{"compound": "clean (110)-oriented In0.5Ga0.5As surface", "system": "O atom (in OH; bonded to H, and to As of the surface; donating an H bond to O) of reacted H2O2 (split into OH (on As) and OH (on Ga)), coverage 0.69 per nm²", "method": "PBEsol ΔSCF on r²SCAN+rVV10 geometries", "remark": "not checked against measurements; the alloy is an ordered stand-in; other products may be lower", "O 1s CLS vs. gaseous H2O2 (O site bonded to H and O) [eV]": -5.36}
{"compound": "a-GaZnO (Ga:Zn = 5:1)", "system": "O atom (neighbours Ga at 1.80 Å (which has 3 O), Ga at 1.93 Å (4 O), Ga at 1.99 Å (5 O); 2.01 Å from the defect) at an O vacancy holding one H (charge +1; as H on metal; the missing O was bonded to 3 Ga and 1 Zn; nearest metals Ga at 1.7 Å, Ga at 2.1 Å, Ga at 2.3 Å, Zn at 2.8 Å and Ga at 3.5 Å)", "method": "HSE06 ΔSCF on r²SCAN geometries", "remark": "not checked against measurements; a learned potential made the glass; without the cell's charged background, about 0.2 eV higher per unit of positive charge", "oxygen 1s core-level binding energy minus its mean value in the film without defects [eV]": 0.73}
{"compound": "amorphous Al2O3 with 7.2 F atoms/nm²", "system": "O atom (bonded to Ru, and to Al of the surface) of intact adsorbed RuO4, coverage 0.90 per nm²", "method": "r²SCAN ΔSCF on r²SCAN+rVV10 geometries", "remark": "not checked against measurements; one small patch, and a learned potential made the glass; the surface is metastable, as it has a lower form; less sure, as electrons probably drifted into a level that the hole pulls down", "chemical shift ΔE_b of the oxygen 1s binding energy relative to oxygen bonded to ruthenium in RuO4 vapour [eV]": -0.24, "final-state contribution to the O 1s core-level shift relative to O bonded to Ru in gas-phase RuO4 [eV]": -1.43}
{"compound": "a-SiO2/a-InGaZnO4 stack (model 2)", "system": "O atom (bonded to 1 H at 0.99 Å, 1 Zn at 1.98 Å and 1 In at 2.01 Å; bonded to the added H; 0.9 Å into the amorphous InGaZnO4 from the interface) at a Ga vacancy with added H (charge 0; 1.3 Å into the amorphous InGaZnO4 from the interface) in a stack", "method": "PBEsol ΔSCF on HSE06 geometries", "remark": "atoms' shifts narrowly missed their lab check; one small model of the interface; includes a wider rearrangement of the stack; atoms move off their sites", "O 1s chemical shift from the average binding energy in the bulk-like region of the amorphous InGaZnO4 in the absence of the defect [eV]": 0.56, "oxygen 1s chemical shift excluding final-state screening, referred to the average photoemission line inside the amorphous InGaZnO4 film without the defect [eV]": -0.16, "final-state contribution to the O 1s core-level shift relative to the mean line inside defect-free amorphous InGaZnO4 [eV]": 0.72}
{"compound": "In-Ga-Zn oxide (amorphous, 2:1:1 metal atomic ratio)", "system": "O atom (neighbours Ga at 1.90 Å (which has 3 O), Zn at 1.91 Å (4 O), In at 2.12 Å (5 O); 2.48 Å from the defect) at an O vacancy holding one H (charge -1; as H on metal; the missing O was bonded to 1 In, 1 Ga and 1 Zn; nearest metals Ga at 1.5 Å, In at 1.8 Å, Zn at 2.1 Å, In at 3.6 Å and In at 3.6 Å)", "method": "r²SCAN ΔSCF", "remark": "not checked against measurements; a learned potential made the glass; it may ionize in a larger cell; metals trap two of the electrons, and in HSE06 such forms are almost never as stable as charge +1; without the cell's charged background, about 0.2 eV higher per unit of positive charge", "oxygen 1s core-level binding energy minus its mean value in the film without defects [eV]": -0.65}
{"compound": "bare (0001) β-Si3N4", "system": "O atom (bonded to H and O, and to Si of the surface) of intact adsorbed H2O2, coverage 0.67 per nm²", "method": "PBEsol ΔSCF on r²SCAN+rVV10 geometries", "remark": "not checked against measurements; the surface is metastable, as it has a lower form; at best metastable, as a reacted form is lower; less sure, as electrons probably drifted into a level that the hole pulls down", "O 1s CLS vs. gaseous H2O2 (O site bonded to H and O) [eV]": 0.18}
{"compound": "a-InGaO (In:Ga = 1:2)", "system": "hydroxyl's O at interstitial H (charge -1; with two electrons trapped on metals)", "method": "r²SCAN ΔSCF", "remark": "a learned potential made the glass; without the cell's charged background, about 0.2 eV higher per unit of positive charge; some sites may ionize in a larger cell; some sites aren't minima in HSE06; most sites include a lasting rearrangement of the glass; most sites are probably less stable than at charge +1", "ΔBE(O 1s) vs. the defect-free film's O mean, avg. of the 11 sites bonded to 1 In + 1 Ga [eV]": 0.86, "ΔBE(O 1s) vs. the defect-free film's O mean, avg. of the 7 sites bonded to 1 In + 2 Ga [eV]": 1.07}
{"compound": "Si(001) with an overlayer of HfO2", "system": "O atom (bonded to 1 Si at 1.64 Å and 1 Sb at 2.02 Å with an angle of 144°; bonded to the added Sb; 0.3 Å into the amorphous HfO2 from the interface) at a Si dangling bond (backed by two Si and one O) with Sb in place of the Si (charge 0; 0.1 Å into the Si from the interface) in a stack", "method": "r²SCAN ΔSCF on HSE06 geometries", "remark": "atoms' shifts narrowly missed their lab check; one small model of the interface", "O 1s chemical shift from the average binding energy in the bulk-like region of the amorphous HfO2 in the absence of the defect [eV]": 0.26}
{"compound": "o-Hf0.5Zr0.5O2(100) on a-SiO2", "system": "O atom (bonded to 2 Hf at 2.14 to 2.30 Å and 2 Zr at 2.21 to 2.33 Å; 4.6 Å from the defect's centre; 2.3 Å into the orthorhombic Hf0.5Zr0.5O2 from the interface) at an O vacancy (charge 0; 1.9 Å into the amorphous SiO2 from the interface) in a stack", "method": "PBEsol ΔSCF on HSE06 geometries", "remark": "atoms' shifts narrowly missed their lab check; one small model of the interface; the alloy is an ordered stand-in", "O 1s core-level binding-energy shift relative to the mean line inside the defect-free orthorhombic Hf0.5Zr0.5O2 [eV]": 0.08, "initial-state part of the O 1s CLS referenced to the defect-free o-Hf0.5Zr0.5O2 mean line [eV]": 0.10, "final-state contribution to the O 1s core-level shift relative to the average line inside defect-free orthorhombic Hf0.5Zr0.5O2 [eV]": -0.02}
{"compound": "amorphous Ga2O3", "system": "O atom (of a hydroxyl; neighbours Ga at 1.89 Å (which has 5 O), Ga at 1.99 Å (4 O); H at 0.987 Å; 0.99 Å from the defect) at interstitial H (charge -1; as a hydroxyl; nearest metals Ga at 2.4 Å, Ga at 2.5 Å, Ga at 2.7 Å, Ga at 2.7 Å and Ga at 2.8 Å)", "method": "HSE06 ΔSCF on r²SCAN geometries", "remark": "a learned potential made the glass; metals trap two of the electrons; without the cell's charged background, about 0.2 eV higher per unit of positive charge", "oxygen 1s core-level binding energy minus its mean value in the film without defects [eV]": 0.51}
{"compound": "Si0.5Ge0.5(100)-(2×1), with one Cl on each dimer atom", "system": "O atom (in O3Ru; bonded to Ru) of reacted RuO4 (split into O2Ru (on Ge and Si), O (on Ge and Si) and O (on Si)), coverage 0.82 per nm²", "method": "r²SCAN ΔSCF on r²SCAN+rVV10 geometries", "remark": "not checked against measurements; one random arrangement of the alloy; other products may be lower; less sure, as electrons probably drifted into a level that the hole pulls down", "chemical shift ΔE_b of the oxygen 1s binding energy relative to oxygen bonded to ruthenium in RuO4 vapour [eV]": -3.20, "final-state contribution to the O 1s core-level shift relative to O bonded to Ru in gas-phase RuO4 [eV]": -2.80}
{"compound": "amorphous In2O3", "system": "O atom (neighbours In at 2.16 Å (which has 5 O), In at 2.19 Å (5 O), In at 2.24 Å (5 O); 2.52 Å from the defect) at an O vacancy with one H 3.3 Å away (charge -1; as H on metal; the missing O was bonded to 3 In; the metals nearest to the vacant site are In at 1.4 Å, In at 1.9 Å, In at 2.3 Å, In at 3.1 Å and In at 3.8 Å)", "method": "LAK ΔSCF on r²SCAN geometries", "remark": "not checked against measurements; a learned potential made the glass; metals trap two of the electrons, and in HSE06 such forms are almost never as stable as charge +1; without the cell's charged background, about 0.2 eV higher per unit of positive charge", "oxygen 1s core-level binding energy minus its mean value in the film without defects [eV]": -1.23}
{"compound": "amorphous Al2O3 film on amorphous InGaZnO4", "system": "O atom (bonded to 2 Al at 1.75 to 1.76 Å and 1 Ga at 1.94 Å; 3.9 Å from the defect's centre; 1.2 Å into the amorphous Al2O3 from the interface) at an O vacancy with 2 N in place of 2 O beside it (charge +2; 0.8 Å into the amorphous InGaZnO4 from the interface) in a stack", "method": "PBEsol ΔSCF on HSE06 geometries", "remark": "atoms' shifts narrowly missed their lab check; one small model of the interface; includes a wider rearrangement of the stack", "O 1s chemical shift from the average binding energy in the bulk-like region of the amorphous Al2O3 in the absence of the defect [eV]": 0.33, "oxygen 1s chemical shift excluding final-state screening, referred to the average photoemission line inside the amorphous Al2O3 film without the defect [eV]": 0.63, "final-state contribution to the O 1s core-level shift relative to the mean line inside defect-free amorphous Al2O3 [eV]": -0.30}
{"compound": "amorphous ZrO2 film on amorphous SiO2", "system": "O atom (bonded to 1 Si at 1.63 Å and 2 Zr at 2.20 to 2.26 Å; 4.5 Å from the defect's centre; 0.9 Å into the amorphous ZrO2 from the interface) at an O vacancy (charge 0; 3.1 Å into the amorphous SiO2 from the interface) in a stack", "method": "HSE06 ΔSCF", "remark": "atoms' shifts narrowly missed their lab check; one small model of the interface", "O 1s BE shift vs. the same atom without the defect [eV]": -0.04}
{"compound": "hydroxylated monoclinic HfO2(001) surface (7.6 bridging OH/nm²)", "system": "O atom (bonded to H and C, and to Hf of the surface; donating an H bond to O) of intact adsorbed MeOH, coverage 0.95 per nm²", "method": "PBEsol ΔSCF on r²SCAN+rVV10 geometries", "remark": "not checked against measurements", "O 1s core-level shift (CLS) with respect to O bonded to H and C in gas-phase MeOH [eV]": -0.44}
{"compound": "a-GaZnO (Ga:Zn = 2:1)", "system": "O atom (neighbours Ga at 1.89 Å (which has 4 O), Ga at 1.91 Å (5 O), Ga at 1.98 Å (5 O), Zn at 2.12 Å (4 O); 3.74 Å from the defect) at an O vacancy (charge +2; the missing O was bonded to 2 Ga and 1 Zn; nearest metals Zn at 2.2 Å, Ga at 2.9 Å, Ga at 3.4 Å, Ga at 3.4 Å and Zn at 3.4 Å)", "method": "HSE06 ΔSCF on r²SCAN geometries", "remark": "not checked against measurements; a learned potential made the glass; includes a lasting rearrangement of the glass; without the cell's charged background, about 0.2 eV higher per unit of positive charge", "oxygen 1s core-level binding energy minus its mean value in the film without defects [eV]": -0.01}
{"compound": "bare Cu(111) surface", "system": "O atom (bonded to S) of intact adsorbed MeSO3H, coverage 1.14 per nm²", "method": "r²SCAN ΔSCF on r²SCAN+rVV10 geometries", "remark": "not checked against measurements", "core-level O 1s binding-energy shift (relative to O bonded to S in gaseous MeSO3H, 1.43 Å from its heavy neighbour, after adding the adsorbate-free surface's work function) [eV]": -1.36, "initial-state part of the O 1s shift (relative to O bonded to S in gaseous MeSO3H, 1.43 Å from its heavy neighbour, after adding the adsorbate-free surface's work function) [eV]": 0.49, "final-state (screening) part of the O 1s shift (relative to O bonded to S in gaseous MeSO3H, 1.43 Å from its heavy neighbour, after adding the adsorbate-free surface's work function) [eV]": -1.85}
{"compound": "SiO2 on the polar faces of Al0.25Ga0.75N", "system": "added O atom (bonded to 2 Al at 1.81 to 1.82 Å and 1 Ga at 1.94 Å; 1.0 Å into the Al0.25Ga0.75N from the interface at the N face (000-1) of Al0.25Ga0.75N) at an N dangling bond (backed by two Al and one Ga) with O in place of the N (charge 0; 1.0 Å into the Al0.25Ga0.75N from the interface at the N face (000-1) of Al0.25Ga0.75N) in a stack", "method": "PBEsol ΔSCF on HSE06 geometries", "remark": "atoms' shifts narrowly missed their lab check; one small model of the interface; includes this model's interface dipole", "O 1s chemical shift from the average binding energy in the bulk-like region of the amorphous SiO2 in the absence of the defect [eV]": -0.13, "oxygen 1s chemical shift excluding final-state screening, referred to the average photoemission line inside the amorphous SiO2 film without the defect [eV]": 1.05, "final-state contribution to the O 1s core-level shift relative to the mean line inside defect-free amorphous SiO2 [eV]": -1.18}
{"compound": "In-Ga-Zn oxide (amorphous, 2:1:2 metal atomic ratio)", "system": "O atom (of a hydroxyl; neighbours Zn at 2.03 Å (which has 5 O), Zn at 2.20 Å (4 O), In at 2.28 Å (5 O); H at 0.968 Å; 0.97 Å from the defect) at interstitial H (charge +1; as a hydroxyl; nearest metals Zn at 2.5 Å, Zn at 2.6 Å, In at 2.8 Å, In at 2.8 Å and In at 3.2 Å)", "method": "r²SCAN ΔSCF", "remark": "a learned potential made the glass; includes a lasting rearrangement of the glass; without the cell's charged background, about 0.2 eV higher per unit of positive charge", "oxygen 1s core-level binding energy minus its mean value in the film without defects [eV]": 1.29}
{"compound": "a-InGaO (In:Ga = 2:1)", "system": "O atom (neighbours Ga at 1.88 Å (which has 4 O), In at 2.13 Å (5 O), In at 2.23 Å (5 O), In at 2.53 Å (6 O); 1.82 Å from the defect) at an O vacancy (charge +2; the missing O was bonded to 1 In and 2 Ga; nearest metals Ga at 2.1 Å, Ga at 2.2 Å, In at 2.3 Å, Ga at 3.2 Å and In at 3.5 Å)", "method": "r²SCAN ΔSCF", "remark": "not checked against measurements; a learned potential made the glass; without the cell's charged background, about 0.2 eV higher per unit of positive charge", "oxygen 1s core-level binding energy minus its mean value in the film without defects [eV]": 0.41}
{"compound": "α-cristobalite SiO2(101) with 4.9 single silanols per nm²", "system": "O atom (in Cl2HO3Si; bonded to H and O; accepting an H bond from O, donating an H bond to O) of the adsorbed product of the step O-SiHCl2* + O3 → O-SiCl2(OOOH)* (earlier: SiHCl3 binds at O-H and loses Cl as HCl), coverage 0.61 per nm²", "method": "PBEsol ΔSCF on r²SCAN+rVV10 geometries", "remark": "not checked against measurements; the product may have lower forms; less sure, as electrons probably drifted into a level that the hole pulls down", "O 1s core-electron binding energy shift (ΔCEBE) relative to O bound to O in an isolated O3 molecule [eV]": -2.09}
{"compound": "hexagonal La2O3", "space_group": "#164", "system": "vacancy-Y pair (V_O–Y_La), charge +2, on the O site with 4 La at 2.37 to 2.45 Å, atom: O with 1 Y at 2.39 Å and 5 La at 2.67 to 3.03 Å, 2.4 Å from the defect", "method": "HSE06 ΔSCF on r²SCAN geometries", "remark": "such values missed their lab check", "O 1s core-level shift relative to the same site in the perfect crystal [eV]": 0.27, "O 1s XPS chemical shift vs. the mean of all oxygen sites in the defect-free crystal [eV]": 0.01}
{"compound": "In-Ga-Zn oxide (amorphous, 10:1:1 metal atomic ratio)", "system": "O atom (neighbours In at 2.05 Å (which has 5 O), In at 2.07 Å (6 O), In at 2.13 Å (6 O); 3.35 Å from the defect) at an O vacancy holding one H (charge +1; as H on metal; the missing O was bonded to 2 In and 1 Ga; nearest metals Ga at 2.0 Å, In at 2.3 Å, In at 2.7 Å, Zn at 3.7 Å and Ga at 3.8 Å)", "method": "HSE06 ΔSCF on r²SCAN geometries", "remark": "not checked against measurements; a learned potential made the glass; without the cell's charged background, about 0.2 eV higher per unit of positive charge", "oxygen 1s core-level binding energy minus its mean value in the film without defects [eV]": -0.11}
{"compound": "GaN(0001), with OH on three in four of the top Ga atoms and H2O on the rest", "system": "O atom (in C5HF6O2, which has no bond to the surface; bonded to C; accepting 2 H bonds from O; one of 2 alike) of reacted hexafluoroacetylacetone (enol) (split into C5HF6O2 (with no bond to the surface) and H (on O)), coverage 0.95 per nm²", "method": "PBEsol ΔSCF on r²SCAN+rVV10 geometries", "remark": "not checked against measurements; the slab has an unscreened polarization field; the surface is metastable, as it has a lower form; other products may be lower", "O 1s binding energy shift with respect to O bonded to C in Hhfac vapor [eV]": -2.45}
{"compound": "amorphous Al2O3 film on amorphous InGa3Zn2O8", "system": "O atom (bonded to 2 Ga at 1.82 to 2.10 Å, 1 Zn at 2.01 Å and 1 In at 2.24 Å; 4.6 Å from the defect's centre; 4.6 Å into the amorphous InGa3Zn2O8 from the interface) at an O vacancy (charge +2; 6.5 Å into the amorphous InGa3Zn2O8 from the interface) in a stack", "method": "PBEsol ΔSCF on HSE06 geometries", "remark": "atoms' shifts narrowly missed their lab check; one small model of the interface; includes a wider rearrangement of the stack; atoms move off their sites", "O 1s BE shift vs. the same atom without the defect [eV]": 0.78, "ΔE_B^initial(O 1s) vs. the same atom without the defect [eV]": 0.76, "final-state term of ΔE_B(O 1s) relative to the same atom in the defect-free model [eV]": 0.02}
{"compound": "monoclinic HfO2(001) between Ti3AlC(001) electrodes", "system": "O atom (bonded to 1 Al at 1.82 Å and 2 Hf at 2.06 to 2.10 Å; bonded to the added Al; 1.8 Å into the monoclinic HfO2(001) from the electrode's outer plane) at Al on Ti's site (in the electrode's outer plane) in a stack", "method": "PBEsol ΔSCF on r²SCAN geometries", "remark": "atoms' shifts narrowly missed their lab check; one small model of the interface; the stack's own moments are left out; the shift's zero is unsure by a few tenths of an eV", "O 1s binding energy shift referenced to the average in defect-free monoclinic HfO2(001) at 3–5.5 Å from the metal [eV]": -0.56, "O 1s core-level shift in the initial-state approximation, referenced to the average over sites 3–5.5 Å from the metal in defect-free m-HfO2(001) [eV]": -0.28, "core-hole screening contribution to the O 1s BE shift, referenced to the average over sites 3–5.5 Å from the metal in defect-free m-HfO2(001) [eV]": -0.28}
{"compound": "HfO2-on-SiO2 dielectric stack on the (110) surface of silicon", "system": "O atom (bonded to 3 Hf at 1.97 to 2.66 Å; 2.8 Å from the defect's centre; 2.5 Å into the amorphous HfO2 from the SiO2/HfO2 interface nearest the channel's upper face) at an O vacancy (charge 0; 2.9 Å into the amorphous HfO2 from the SiO2/HfO2 interface nearest the channel's upper face) in a stack", "method": "HSE06 ΔSCF", "remark": "atoms' shifts narrowly missed their lab check; one small model of the interface; not converged with the cell's size", "O 1s BE shift vs. the same atom without the defect [eV]": -0.05}
{"compound": "SiO2/GaN structure with polar interfaces", "system": "O atom (bonded to 1 Si at 1.58 Å and 1 Ga at 1.85 Å with an angle of 115°; 2.6 Å from the defect's centre; 1.4 Å into the amorphous SiO2 from the interface at the N face (000-1) of GaN) at an O vacancy (charge 0; 1.7 Å into the amorphous SiO2 from the interface at the N face (000-1) of GaN) in a stack", "method": "HSE06 ΔSCF", "remark": "atoms' shifts narrowly missed their lab check; one small model of the interface", "O 1s chemical shift from the average binding energy in the bulk-like region of the amorphous SiO2 in the absence of the defect [eV]": -1.64}
{"compound": "In-Ga-Zn oxide (amorphous, 1:1:2 metal atomic ratio)", "system": "O atom (neighbours Zn at 1.89 Å (which has 4 O), In at 2.12 Å (6 O), In at 2.13 Å (6 O)), defect-free, quenched sample 8", "method": "r²SCAN ΔSCF", "remark": "not checked against measurements; a learned potential made the glass", "oxygen 1s core-level binding energy minus its mean value in the film without defects [eV]": -1.00}
{"compound": "amorphous ZrO2 film on amorphous Al2O3", "system": "O atom (bonded to 3 Zr at 1.99 to 2.64 Å; 1.6 Å from the defect's centre; 3.4 Å into the amorphous ZrO2 from the interface) at an O vacancy (charge +2; 4.2 Å into the amorphous ZrO2 from the interface) in a stack", "method": "r²SCAN ΔSCF on HSE06 geometries", "remark": "atoms' shifts narrowly missed their lab check; one small model of the interface; includes a wider rearrangement of the stack; atoms move off their sites", "O 1s BE shift vs. the same atom without the defect [eV]": 0.15}
{"compound": "HfZrO4", "space_group": "#7", "system": "Y-Al pair (Y_Zr–Al_Hf), polar orthorhombic phase, Hf and Zr in alternate (001) planes, charge -2, atom: O with 1 Al at 1.86 Å, 1 Hf at 2.07 Å and 1 Y at 2.32 Å, 1.9 Å from the defect", "method": "r²SCAN ΔSCF", "remark": "such values missed their lab check", "O 1s core-level shift relative to the same site in the perfect crystal [eV]": -0.69, "O 1s XPS chemical shift vs. the mean of all oxygen sites in the defect-free crystal [eV]": -0.91, "initial-state term of ΔE_B(O 1s) (defective minus perfect crystal, same site) [eV]": -0.83, "core-hole screening component of the oxygen 1s XPS chemical shift vs. the same crystallographic site in the defect-free crystal [eV]": 0.14}
{"compound": "a-InGaO (In:Ga = 1:5)", "system": "O atom (of a hydroxyl; neighbours Ga at 1.86 Å (which has 5 O), In at 2.26 Å (6 O); H at 0.982 Å; 0.98 Å from the defect) at interstitial H (charge +1; as a hydroxyl; nearest metals Ga at 2.3 Å, Ga at 2.5 Å, Ga at 2.7 Å, In at 2.9 Å and In at 3.1 Å)", "method": "HSE06 ΔSCF on r²SCAN geometries", "remark": "a learned potential made the glass; without the cell's charged background, about 0.2 eV higher per unit of positive charge", "oxygen 1s core-level binding energy minus its mean value in the film without defects [eV]": 0.70}